{"formula": "Sc2Ru3Ni", "sg": "No. 166", "case": "substitutional Mn impurity at the Sc site, 1 in every 8 substituted", "xc": "r²SCAN", "substitution energy [eV]": 1.5}
{"formula": "SrAg2S2", "sg": "No. 164", "xc": "HSE", "calculated smallest direct gap [eV]": 1.831, "hole mass (harmonic mean over directions) [m_e]": 0.438}
{"formula": "Cs2ThBr5I", "sg": "No. 107", "case": "neutral Br monovacancy (3-fold site), pure-element reservoirs, 36-atom supercell", "xc": "PET-OMat-S (machine-learned potential)", "formation energy [eV]": 3.0}
{"formula": "Ca2Zn4Ga3Al", "sg": "No. 21", "case": "substitutional Pb impurity at the Ga site (5-fold site), 1 in every 9 substituted", "xc": "r²SCAN", "density of states within about 0.4 eV of the Fermi level [states/eV per atom]": 0.300}
{"formula": "KPbF2Br", "sg": "No. 63", "xc": "vdW-DF-cx", "remark": "doubtful: it includes the strain energy of another functional's geometry", "formation energy [eV per atom]": -2.4}
{"formula": "Sc4ZrRu5", "sg": "P4/mmm", "case": "(101) surface, 12.5 Å film", "xc": "r²SCAN", "surface energy [J/m²]": 2.4}
{"formula": "Fe6GaSi", "sg": "No. 123", "xc": "DFT-LDA", "density of states within about 0.4 eV of the Fermi level [states/eV per atom]": 0.995, "spin polarisation near the Fermi level [%]": -3.60, "largest spin moment on one atom [μB]": 2.512}
{"formula": "MgLaPd2Ge2", "sg": "No. 164", "case": "(10-10) facet, film thickness 3.7 Å", "xc": "HSE", "calculated band gap [eV]": 0.0}